DFT results

Sn2KTe3 in P-3m1, No. 164
functional: r2SCAN meta-GGA
formation energy per atom: -0.52 eV atom⁻¹

lutetium aluminum garnet (Al5Lu3O12)
functional: HSE06 hybrid DFT
formation energy per atom: -3.39 eV atom⁻¹

AgNa3C4 in R-3m, No. 166
functional: r2SCAN meta-GGA
volumetric mass density: 2.50 g/cm³
signed distance to the hull of all other phases (positive above): 313 meV per atom
atomisation energy per atom: 4.27 eV atom⁻¹

Co2MnTa in P4/mmm, No. 123
functional: r2SCAN meta-GGA
volume per atom: 13.3 Å^3/atom

NbGaO4 in C2/m, No. 12
functional: DFT (PBE)
volumetric mass density: 4.89 g/cm³
signed distance to the hull of all other phases (positive above): -8 meV per atom
atomisation energy per atom: 6.01 eV atom⁻¹

Cu2EuRbSe4 in P4mm, No. 99
functional: r2SCAN meta-GGA
formation energy per atom: -0.94 eV atom⁻¹

Zr2Cu4Ga in R-3m
functional: r2SCAN meta-GGA
magnetic moment: 0.00 μB per atom

ReMoB4 in P-6m2, No. 187
functional: r2SCAN meta-GGA
magnetic moment: 0.00 μB per atom